[PBEsol on HSE06 geometries] o-HfO2 [Pca21, No. 29], strontium at the hafnium position adjacent to tantalum at the hafnium position, charge -2, spin 1/2, about C1 symmetry, nucleus: Hf with 7 O at 1.95 to 2.28 Å, 3.96 Å from the atom with the most spin (remark: the electron may be partly the host's own): atomic spin population (Voronoi partitioning) = 0.007 electrons
[r2SCAN on HSE06 geometries] HfSiO4 [I41/amd, No. 141], nickel at the hafnium position, charge 0, spin 1, about C1 symmetry, nucleus: Ni with 6 O at 2.02 to 2.21 Å, part of the defect and with the most spin: atomic spin population (Voronoi partitioning) = 1.731 electrons
[PBEsol on HSE06 geometries] ZrHfO4 [Pc, No. 7], yttrium at the zirconium position adjacent to hydrogen at an interstitial site, polar orthorhombic phase, Hf and Zr in alternate (001) planes, charge +1, spin 1/2, about C1 symmetry, nucleus: Hf with 7 O at 2.09 to 2.26 Å, 2.1 Å from the atom with the most spin (remark: a lower, rearranged state exists): atomic spin population (Voronoi partitioning) = -0.007 electrons
[HSE06] Si, substitutional gallium adjacent to substitutional platinum, charge 0, spin 1/2, about Cs symmetry, nucleus: Si with 4 Si at 2.35 to 2.36 Å, 3.95 Å from the atom with the most spin, mean of 2 alike: atomic spin population (Voronoi partitioning) = 0.038 electrons, s-orbital spin population in the atom's PAW sphere = 0.003 electrons, spin-up minus spin-down p occupation in the atom's PAW sphere = 0.013 electrons, atomic d spin population ρ_d (PAW sphere) = 0.002 electrons
[r2SCAN on HSE06 geometries] 4H-SiC [P63mc, No. 186], gallium at the silicon position adjacent to oxygen at the carbon position, 4H polytype, charge 0, spin 1/2, on the hexagonal site of Si and the quasi-cubic site of C, about C1 symmetry, nucleus: Si with 3 C at 1.85 Å, with the most spin: atomic spin population (Voronoi partitioning) = 0.387 electrons
[r2SCAN on HSE06 geometries] zinc-blende GaAs [F-43m], Au on Ga's site, charge +1, spin 3/2, about C3v symmetry, nucleus: As with 3 Ga at 2.46 to 2.47 Å and 1 Au at 2.53 Å, 2.53 Å from the atom with the most spin (remark: the ground state is unsure): atomic spin population (Voronoi partitioning) = 0.329 electrons
[HSE06] beta-Ga2O3, technetium at the gallium position, charge +3, spin 1/2, on the Ga site with 4 O at a mean 1.84 Å, about Cs symmetry, nucleus: Tc with 4 O at 1.73 to 1.76 Å, part of the defect and with the most spin: atomic spin population (Voronoi partitioning) = 0.692 electrons, s-orbital spin population in the atom's PAW sphere = 0.006 electrons, spin-up minus spin-down p occupation in the atom's PAW sphere = -0.003 electrons, atomic d spin population ρ_d (PAW sphere) = 0.675 electrons, f-projected spin magnetization within the atom's PAW sphere = -0.001 electrons
[HSE06] Ge, vanadium at an interstitial site, at the measured lattice, charge +1, spin 2, about Td symmetry, nucleus: V with 10 Ge at 2.57 to 2.87 Å, part of the defect and with the most spin (remark: a mean over unlike nuclei or directions): atomic spin population (Voronoi partitioning) = 3.092 electrons, s-orbital spin population in the atom's PAW sphere = 0.024 electrons, spin-up minus spin-down p occupation in the atom's PAW sphere = 0.025 electrons, atomic d spin population ρ_d (PAW sphere) = 2.768 electrons
[PBEsol on HSE06 geometries] C [Fd-3m], N on C's site next to Si on C's site, charge 0, spin 1/2, about Cs symmetry, nucleus: Si with 1 N at 1.65 Å and 3 C at 1.73 to 1.74 Å, part of the defect, 2.7 Å from the atom with the most spin: atomic spin population (Voronoi partitioning) = 0.006 electrons
[PBEsol on HSE06 geometries] cassiterite (SnO2), chromium at the tin position, charge +1, spin 1/2, about D2h symmetry, nucleus: Sn with 6 O at 2.04 to 2.12 Å, 3.17 Å from the atom with the most spin, mean of 2 alike (remark: the ground state is unsure): atomic spin population (Voronoi partitioning) = 0.014 electrons
[r2SCAN on HSE06 geometries] hexagonal La2O3, aluminum at the lanthanum position adjacent to nitrogen at the oxygen position, charge +2, spin 1/2, on the O site with 4 La at a mean 2.39 Å, about C1 symmetry, nucleus: La with 7 O at 2.33 to 2.82 Å and 1 N at 2.88 Å, 2.88 Å from the atom with the most spin: atomic spin population (Voronoi partitioning) = 0.008 electrons
[DD-PBE0 on HSE06 geometries] β-Si3N4 [P63/m], Tc on Si's site, charge -2, spin 1/2, about C1 symmetry, nucleus: Si with 4 N at 1.65 to 1.76 Å, 3.03 Å from the atom with the most spin: atomic spin population (Voronoi partitioning) = 0.015 electrons
[PBEsol on HSE06 geometries] AlN, silicon at the aluminum position adjacent to zirconium at the aluminum position, charge 0, spin 1, about C1 symmetry, nucleus: Si with 4 N at 1.71 to 1.79 Å, part of the defect, 3.2 Å from the atom with the most spin: atomic spin population (Voronoi partitioning) = 0.030 electrons
[HSE06] alpha-quartz SiO2 [P3221], Sn on Si's site next to Sn on Si's site, charge -1, spin 1/2, about C1 symmetry, nucleus: Sn with 4 O at 1.94 to 2.03 Å, part of the defect, 2.03 Å from the atom with the most spin (remark: a lower, rearranged state exists): atomic spin population (Voronoi partitioning) = 0.237 electrons, s-orbital spin population in the atom's PAW sphere = 0.101 electrons, spin-up minus spin-down p occupation in the atom's PAW sphere = 0.041 electrons, atomic d spin population ρ_d (PAW sphere) = 0.026 electrons, f-projected spin magnetization within the atom's PAW sphere = 0.015 electrons
[PBEsol on HSE06 geometries] GaN, lithium at the gallium position adjacent to fluorine at an interstitial site, charge -2, spin 1/2, about Cs symmetry, nucleus: F with 1 Li at 1.76 Å, part of the defect, 2.18 Å from the atom with the most spin: atomic spin population (Voronoi partitioning) = 0.106 electrons
[r2SCAN on HSE06 geometries] argutite (GeO2), technetium at the germanium position, charge +2, spin 1/2, about D2h symmetry, nucleus: Ge with 6 O at 1.85 to 1.99 Å, 3.5 Å from the atom with the most spin, mean of 4 alike: atomic spin population (Voronoi partitioning) = 0.004 electrons